DFT results

| Crystal | Symmetry | Theory | Formation energy [eV atom⁻¹] |
|---|---|---|---|
| HfRh2Cd | Fm-3m | PBEsol | -0.67 |
| orthorhombic Bi1 Br2 Cl1 | No. 63 | HSE06+D3 | -0.86 |
| Ba2Mg4Cu11 | P-3m1 | r²SCAN | -0.08 |
| triclinic As1 Lu4 Nb3 O16 | No. 1 | r²SCAN | -3.21 |
| cubic Al1 Cu1 O2 | No. 227 | r²SCAN | -1.89 |
| monoclinic O6 Pb1 Si2 | No. 5 | r²SCAN | -2.19 |
| rhombohedral Au3 Cs2 P2 Rb1 | No. 166 | r2SCAN+rVV10 | -0.56 |
| tetragonal Cl4 I2 Rb2 Se1 | No. 87 | r2SCAN+rVV10 | -1.18 |
| orthorhombic B4 Ta3 | No. 71 | r²SCAN | -0.83 |
| KAgSe | P4/nmm | r²SCAN | -0.80 |
| tetragonal H2 Hg1 Pd2 | No. 139 | PBEsol | -0.18 |
| NaRaAu | Cmcm | r²SCAN | -0.45 |
| tetragonal As1 Cd1 In4 Rb2 | No. 99 | r²SCAN | -0.31 |
| rhombohedral Nb5 V8 | No. 160 | PBE | -0.01 |
| tetragonal Cl4 Cs2 Se1 Zr1 | No. 99 | PBE0 | -2.03 |
| LaAgO2 | I41/amd | r²SCAN | -2.30 |